one Cl atom on free-standing monolayer 1H-WSe2 with two Se vacancies, one in each face and as close as they can be was studied in r²SCAN+rVV10 (remark: bonds of the sheet break open), where its zero-point vibrational correction to the crossing barrier from the adsorbed minimum equals 0.00 eV.
one Cl atom on free-standing monolayer 1H-MoS2 with one S vacancy in the upper face was studied in r²SCAN+rVV10 (remark: bonds of the sheet break open; new bonds form within the sheet; the guest pulls one of the sheet's atoms from its place; the atom probably desorbs more easily than it passes), where its zero-point correction to the barrier to pass through the sheet from where it lands (from above) equals 0.00 eV.